First-principles data

monoclinic HfO2 in P21/c, Ni on Hf's site, charge 0, spin 1, about C1 symmetry, nucleus: O with 1 Ni at 2.18 Å and 2 Hf at 2.21 to 2.25 Å, 2.18 Å from the atom with the most spin by hybrid DFT (HSE06) (remark: the ground state is unsure) -> ¹⁷O principal hyperfine coupling constant (smallest in magnitude) 9.45 MHz, intermediate-magnitude principal value of the ¹⁷O hyperfine tensor 24.8 MHz, largest-magnitude principal value of the ¹⁷O hyperfine tensor -173 MHz, core correction A1c to the ¹⁷O Fermi-contact hyperfine coupling 59.5 MHz
alpha-quartz silicon dioxide in P3221, C–C defect pair (C_Si–C_Si), charge +1, spin 1/2, about C1 symmetry, nucleus: O with 1 Si at 1.66 Å, with the most spin by hybrid DFT (HSE06) -> ¹⁷O principal hyperfine coupling constant (smallest in magnitude) 97.0 MHz, intermediate-magnitude principal value of the ¹⁷O hyperfine tensor 98.7 MHz, largest-magnitude principal value of the ¹⁷O hyperfine tensor -309 MHz, core correction A1c to the ¹⁷O Fermi-contact hyperfine coupling 113 MHz